With PET-MAD-S 1.6 (machine-learned potential), we obtain for SrMgAg2In2 (space group P-3m1) ([1-100]–[0001] shear strain: +1.5%) (remark: without LO-TO splitting) a highest Γ-point phonon frequency of 178 cm-1. Calculations on NiAuCu2 (space group R3m) with PET-OMat-S (machine-learned potential) (remark: without LO-TO splitting) yield a highest Γ-point phonon frequency of 258 cm-1. Calculations on Ta2CrIr (space group P4/mmm) (8 GPa) with PBEsol (remark: without LO-TO splitting) yield a highest Γ-point phonon frequency of 284 cm-1. Calculations on SrC2N2Se2 (space group C2/c) with PET-OMat-S (machine-learned potential) (remark: without LO-TO splitting) yield a highest Γ-point phonon frequency of 2069 cm-1. Calculations on Sr4BeCdP2As2 (space group Pm) with MACE-MPA-0 (machine-learned potential) (remark: without LO-TO splitting) yield a highest Γ-point phonon frequency of 579 cm-1. Calculations on CoAlF5 (space group Immm) with PBEsol (remark: without LO-TO splitting) yield a highest Γ-point phonon frequency of 736 cm-1. With rVV10, we obtain for Sn3SSe3Te2 (space group P3m1) (keeping the Pt3SSe3Te2 lattice) (remark: without LO-TO splitting) a highest Γ-point phonon frequency of 266 cm-1. Calculations on SrB2S4 (space group Cccm) with PBEsol (remark: without LO-TO splitting) yield a highest Γ-point phonon frequency of 796 cm-1. Calculations on MnGa (space group Cmcm) ([100]–[010] shear strain: +2.4%) with PET-OMat-S (machine-learned potential) (remark: without LO-TO splitting) yield a highest Γ-point phonon frequency of 264 cm-1. Calculations on AgScSnO4 (space group I-4) with WC (remark: without LO-TO splitting) yield a highest Γ-point phonon frequency of 712 cm-1. Calculations on Mg3HgS3Se (space group Cm) with PET-MAD-S 1.6 (machine-learned potential) (remark: without LO-TO splitting) yield a highest Γ-point phonon frequency of 343 cm-1. Calculations on MgNiO2 (space group I4_1/amd) ((001) biaxial strain, ε = +2%) with PBEsol (remark: not the ground state; without LO-TO splitting) yield a highest Γ-point phonon frequency of 498 cm-1. Calculations on GaAl4PAs4 (space group Imm2) (6 GPa) with r2SCAN (remark: without LO-TO splitting) yield a highest Γ-point phonon frequency of 469 cm-1. Calculations on YZrSn4 (space group F-43m) with PET-MAD-S 1.6 (machine-learned potential) (remark: without LO-TO splitting) yield a highest Γ-point phonon frequency of 216 cm-1. With r2SCAN, we obtain for Pt2AgGa2 (space group P-3m1) (keeping the Pt2ZnGa2 lattice) (remark: without LO-TO splitting) a highest Γ-point phonon frequency of 223 cm-1. Calculations on Cd2OTe (space group P3m1) (1 GPa) with HSE06 (remark: without LO-TO splitting) yield a highest Γ-point phonon frequency of 428 cm-1. With PBEsol, we obtain for Ag2Cu3Al2 (space group C2/m) (remark: without LO-TO splitting) a highest Γ-point phonon frequency of 279 cm-1. With SevenNet-0 (machine-learned potential), we obtain for Mg2ZrPd (space group P4/mmm) (remark: doubtful: it relaxed to a cell whose proportions differ from the given one's by over 8%; without LO-TO splitting) a highest Γ-point phonon frequency of 270 cm-1. With PET-OMat-S (machine-learned potential), we obtain for Ga3AlN3Sb (space group P3m1) (remark: without LO-TO splitting) a highest Γ-point phonon frequency of 679 cm-1. With r2SCAN, we obtain for MoCo2 (space group Fd-3m) (remark: without LO-TO splitting) a highest Γ-point phonon frequency of 366 cm-1. Calculations on FeGa (space group Pm-3m) with PET-OMat-S (machine-learned potential) (remark: without LO-TO splitting) yield a highest Γ-point phonon frequency of 251 cm-1. With HSE06, we obtain for L12 ZrPt3 (space group Pm-3m) ((001) biaxial strain, ε = -1.5%) (remark: without LO-TO splitting) a highest Γ-point phonon frequency of 183 cm-1. With MACE-MPA-0 (machine-learned potential), we obtain for RuNi2Ge3 (space group P4/mmm) (remark: without LO-TO splitting) a highest Γ-point phonon frequency of 176 cm-1. With HISS, we obtain for Co3Si (space group Fm-3m) (remark: without LO-TO splitting) a highest Γ-point phonon frequency of 317 cm-1.